Within DFT-r2SCAN, tetragonal Sc2RuCd (P4/mmm, no. 123) is found to have a density of 6.57 g/cm³, an energy above competing phases of -34 meV/atom, a cohesive energy of 4.40 eV/atom and a states at Fermi level of 0.52 per eV per atom.
cubic Ba2NiRuO6 (Fm-3m, no. 225) was studied in DFT-r2SCAN, where its density equals 6.88 g/cm³, its energy above competing phases equals 61 meV/atom, its cohesive energy equals 5.20 eV/atom and its states at Fermi level equals 0.69 per eV per atom.
monoclinic CdRuO4 (P2/c, no. 13) was studied in DFT-r2SCAN, where its density equals 6.24 g/cm³, its energy above competing phases equals 77 meV/atom and its cohesive energy equals 4.16 eV/atom.
Within DFT-r2SCAN, triclinic CaTa4O10 (P1, no. 1) is found to have a density of 8.33 g/cm³, an energy above competing phases of 142 meV/atom and a cohesive energy of 7.12 eV/atom.
Within r2SCAN+rVV10, cubic HfPdCuIn (F-43m, no. 216) is found to have a density of 11.57 g/cm³, an energy above competing phases of -6 meV/atom, a cohesive energy of 4.97 eV/atom and a states at Fermi level of 0.35 per eV per atom.
hexagonal Zr5Al3C (P63/mcm, no. 193) was studied in DFT-r2SCAN, where its density equals 5.41 g/cm³, its energy above competing phases equals 61 meV/atom, its cohesive energy equals 5.77 eV/atom and its states at Fermi level equals 0.67 per eV per atom.
Within r2SCAN+U, orthorhombic KNaMnO2 (Cccm, no. 66) is found to have a density of 3.20 g/cm³ and an energy above competing phases of -19 meV/atom.
rhombohedral ZnAlAsSe (R3m, no. 160) was studied in DFT-r2SCAN, where its density equals 4.49 g/cm³, its energy above competing phases equals 1 meV/atom and its cohesive energy equals 3.35 eV/atom.
Within DFT-r2SCAN, YAuS2 (P63/mmc) is found to have a density of 5.44 g/cm³, an energy above competing phases of 48 meV/atom and a cohesive energy of 4.86 eV/atom.
Within r2SCAN+rVV10, hexagonal Ga4TeSe3 (P63mc, no. 186) is found to have a density of 5.15 g/cm³, an energy above competing phases of 25 meV/atom and a cohesive energy of 3.43 eV/atom.
Within DFT-r2SCAN, hexagonal Ni6Si2B (P-62m, no. 189) is found to have a density of 7.73 g/cm³, an energy above competing phases of -16 meV/atom, a cohesive energy of 5.29 eV/atom and a states at Fermi level of 0.41 per eV per atom.
Within optB86b-vdW, trigonal Y2CH2 (P-3m1, no. 164) is found to have a density of 4.63 g/cm³, an energy above competing phases of 2 meV/atom and a states at Fermi level of 0.09 per eV per atom.
In3VO6 (R-3) was studied in r2SCAN+U, where its density equals 6.58 g/cm³ and its energy above competing phases equals 31 meV/atom.
orthorhombic AlTi2O5 (Cmcm, no. 63) was studied in r2SCAN+U, where its density equals 3.86 g/cm³ and its energy above competing phases equals 37 meV/atom.
tetragonal In2BiSe (I41/amd, no. 141) was studied in r2SCAN+rVV10, where its density equals 7.85 g/cm³, its energy above competing phases equals 44 meV/atom, its cohesive energy equals 2.94 eV/atom and its states at Fermi level equals 0.28 per eV per atom.
Within DFT-r2SCAN, DyPtSn (P-62m) is found to have a density of 12.27 g/cm³, an energy above competing phases of -151 meV/atom and a states at Fermi level of 0.29 per eV per atom.
rhombohedral Hf4C3 (R-3m, no. 166) was studied in DFT-r2SCAN, where its density equals 12.51 g/cm³, its energy above competing phases equals 35 meV/atom and its states at Fermi level equals 0.379 per eV per atom.
Within DFT-r2SCAN, orthorhombic Lu3Os (Pnma, no. 62) is found to have a density of 12.20 g/cm³, an energy above competing phases of -26 meV/atom, a cohesive energy of 5.59 eV/atom and a states at Fermi level of 0.62 per eV per atom.
Sn2SeS (P21/m) was studied in DFT-r2SCAN, where its density equals 5.44 g/cm³, its energy above competing phases equals 23 meV/atom and its cohesive energy equals 3.45 eV/atom.
monoclinic Mg2FeNb2O8 (C2/c, no. 15) was studied in r2SCAN+U, where its density equals 4.76 g/cm³ and its energy above competing phases equals 10 meV/atom.
Within r2SCAN+U, monoclinic Li4NiSi2O7 (Cc, no. 9) is found to have a density of 3.02 g/cm³ and an energy above competing phases of 36 meV/atom.
Within DFT-r2SCAN, cubic CdTe is found to have a density of 5.65 g/cm³, an energy above competing phases of -333 meV/atom and a cohesive energy of 2.24 eV/atom. In experiments on CdTe (F-43m), the density is 5.86 g/cm³ (cubic) and the cohesive energy is 99 kcal/mol, or 2.15 eV per atom (ZnS type, atomization enthalpy at 298 K, thermochemical cycle).
Within r2SCAN+rVV10, RhPt3Sb8 (P2/m) is found to have a density of 9.92 g/cm³, an energy above competing phases of 10 meV/atom, a cohesive energy of 4.39 eV/atom and a states at Fermi level of 0.20 per eV per atom.
cubic Pt2ZnGa (Fm-3m, no. 225) was studied in r2SCAN+rVV10, where its density equals 15.28 g/cm³, its energy above competing phases equals 99 meV/atom, its cohesive energy equals 4.80 eV/atom and its states at Fermi level equals 0.38 per eV per atom.
Within DFT-r2SCAN, BaSbO2Cl (Cmcm) is found to have a density of 5.15 g/cm³, an energy above competing phases of -49 meV/atom and a cohesive energy of 4.64 eV/atom.
Within DFT-r2SCAN, PuNi3-type YIr3 is found to have a density of 15.75 g/cm³, an energy above competing phases of 11 meV/atom, a cohesive energy of 7.00 eV/atom and a states at Fermi level of 0.91 per eV per atom.
Within DFT-r2SCAN, gamma-Ca2SiO4 (Pnma) is found to have a density of 2.98 g/cm³, an energy above competing phases of -24 meV/atom and a cohesive energy of 6.21 eV/atom. In the lab, it shows a density of 2.97 g/cm³ (γ, 298 K).
hexagonal BaGaGe (P63/mmc, no. 194) was studied in DFT-r2SCAN, where its density equals 5.55 g/cm³, its energy above competing phases equals -6 meV/atom, its cohesive energy equals 3.57 eV/atom and its states at Fermi level equals 0.45 per eV per atom.
orthorhombic MgCd2Se2S (Cmc21, no. 36) was studied in r2SCAN+rVV10, where its density equals 4.61 g/cm³, its energy above competing phases equals 42 meV/atom and its cohesive energy equals 3.17 eV/atom.
Within r2SCAN+rVV10, CaTl2Bi (P4/mmm) is found to have a density of 9.33 g/cm³, an energy above competing phases of 25 meV/atom, a cohesive energy of 2.81 eV/atom and a states at Fermi level of 0.30 per eV per atom.
Within r2SCAN+rVV10, orthorhombic La2AlTe (Cmcm, no. 63) is found to have a density of 5.60 g/cm³, an energy above competing phases of 36 meV/atom, a cohesive energy of 4.80 eV/atom and a states at Fermi level of 0.54 per eV per atom.
Within DFT-HSE06, tetragonal Ca2GaSnN (P4/mmm, no. 123) is found to have a density of 4.54 g/cm³ and an energy above competing phases of 192 meV/atom.